DFT results

amorphous silicon-antimony-tellurium-selenium (14 at.% Si, 12 at.% Sb, 25.2 at.% Te and 48.8 at.% Se) / a learned potential / specific mass: 4.457 g/cm^3 / number density (ρ_N): 30.086 atoms/nm³
a-Zn-Sn-Ge-O (cation ratio Zn:Sn:Ge = 75:16:9) / r2SCAN+rVV10 (remark: a learned potential made the glass) / average Born effective charge of Ge: 3.36 e / average Born effective charge of O: -2.02 e / average Born effective charge of Sn: 3.87 e / average Born effective charge of Zn: 2.14 e
a-HfO₂, Hf-site Cr, site-averaged / hybrid DFT (HSE06) (remark: this method failed its lab check; a learned potential made the glass; only 1 of 6 sites gave a value) / effective correlation energy U for charge state +1: 1.25 eV
a-HfSiO₄, Hf-site Gd / hybrid DFT (HSE06) (remark: this method missed its lab check; a learned potential made the glass) / standard deviation of the vertical 0 → -1 trap level above the valence band edge, taken over sites: 0.30 eV
amorphous Al-doped Ta₂O₅ (15 cation % Al) / r2SCAN+rVV10 (remark: a learned potential made the glass) / Cahill–Pohl κ_min at room temperature: 0.76 W m⁻¹ K⁻¹ / Cahill–Pohl κ_min in the high-temperature limit: 0.82 W m⁻¹ K⁻¹ / v_L: 4.04 km/s / transverse speed of sound: 2.20 km/s
amorphous Ge38As23Te39 / r2SCAN+rVV10 (remark: a learned potential made the glass) / constant-volume specific heat (harmonic approximation, 100 K): 0.195 J/(g K) / constant-volume specific heat (harmonic approximation, 150 K): 0.227 J/(g K) / constant-volume specific heat (harmonic approximation, 200 K): 0.241 J/(g K) / constant-volume specific heat (harmonic approximation, 250 K): 0.249 J/(g K) / constant-volume specific heat (harmonic approximation, 300 K): 0.253 J/(g K) / constant-volume specific heat (harmonic approximation, 400 K): 0.258 J/(g K)
a-Hf₂₆.₉Si₁₁.₅O₃₀.₈N₃₀.₈ / r2SCAN+rVV10 (remark: a learned potential made the glass; this method failed its lab check; its conductivities tend to be low) / κ_AF at 100 K: 0.341 W m⁻¹ K⁻¹ / κ_AF at 150 K: 0.468 W m⁻¹ K⁻¹ / κ_AF at 200 K: 0.570 W m⁻¹ K⁻¹ / κ_AF at 250 K: 0.649 W m⁻¹ K⁻¹ / κ_AF at 400 K: 0.787 W m⁻¹ K⁻¹ / κ_AF at 500 K: 0.833 W m⁻¹ K⁻¹
amorphous Ge26Si14Te60 / r2SCAN with HSE06's shift (remark: a learned potential made the glass) / refractive index at 1550 nm: 3.853
amorphous iron-tungsten-boron (75 at.% Fe, 10 at.% W and 15 at.% B) / DFT (r2SCAN) (remark: a learned potential made the glass) / constant-volume specific heat (harmonic approximation, 100 K): 0.193 J/(g K) / constant-volume specific heat (harmonic approximation, 150 K): 0.267 J/(g K) / constant-volume specific heat (harmonic approximation, 200 K): 0.309 J/(g K) / constant-volume specific heat (harmonic approximation, 250 K): 0.335 J/(g K) / constant-volume specific heat (harmonic approximation, 300 K): 0.352 J/(g K) / constant-volume specific heat (harmonic approximation, 400 K): 0.370 J/(g K)
amorphous tungsten-nickel (73 at.% W and 27 at.% Ni) / DFT (r2SCAN) (remark: a learned potential made the glass; some cells are partly ordered) / KG electrical resistivity at room temperature: 135 μΩ-cm
amorphous Mo70Ge30 / DFT (r2SCAN) (remark: a learned potential made the glass; some cells are partly ordered) / KG electrical resistivity at room temperature: 154 μΩ-cm
amorphous germanium-arsenic-antimony-selenium (25 at.% Ge, 14 at.% As, 17 at.% Sb and 44 at.% Se) / r2SCAN+rVV10 (remark: a learned potential made the glass) / constant-volume specific heat (harmonic approximation, 100 K): 0.210 J/(g K) / constant-volume specific heat (harmonic approximation, 150 K): 0.249 J/(g K) / constant-volume specific heat (harmonic approximation, 200 K): 0.268 J/(g K) / constant-volume specific heat (harmonic approximation, 250 K): 0.277 J/(g K) / constant-volume specific heat (harmonic approximation, 300 K): 0.283 J/(g K) / constant-volume specific heat (harmonic approximation, 400 K): 0.289 J/(g K)
amorphous antimony-selenium (31 at.% Sb and 69 at.% Se) / r2SCAN+rVV10 (remark: a learned potential made the glass) / constant-volume specific heat (harmonic approximation, 100 K): 0.207 J/(g K) / constant-volume specific heat (harmonic approximation, 150 K): 0.237 J/(g K) / constant-volume specific heat (harmonic approximation, 200 K): 0.250 J/(g K) / constant-volume specific heat (harmonic approximation, 250 K): 0.257 J/(g K) / constant-volume specific heat (harmonic approximation, 300 K): 0.261 J/(g K) / constant-volume specific heat (harmonic approximation, 400 K): 0.265 J/(g K)
amorphous Hf52Al24Zr24 oxide / DFT (r2SCAN) (remark: a learned potential made the glass) / static dielectric constant: 18.145
a-(Hf₀.₅₂Ti₀.₄₈)O₂ / r2SCAN+rVV10 (remark: a learned potential made the glass; this method failed its lab check; its conductivities tend to be low) / κ_AF at 600 K: 1.11 W m⁻¹ K⁻¹
a-Si-Ge-P-O (cation ratio Si:Ge:P = 65:26:9) / r2SCAN with HSE06's shift (remark: a learned potential made the glass) / calculated E_Tauc: 6.085 eV / refractive index at 633 nm: 1.502